First-principles data

formula & symmetry & case & method & result \\
\hline
BiInCsH & P3m1, #156 & -1% (0001) biaxial strain & MACE-MPA-0 (machine-learned potential) & total energy per atom referenced to zero strain 0.891 meV/atom; average in-plane stress (tensile positive) -0.421 GPa \\
BiMgF6 & C2/m, #12 & - & r2SCAN+D3(BJ) & mean bond length between the Mg site and its 6 nearest neighbours 1.988 Å \\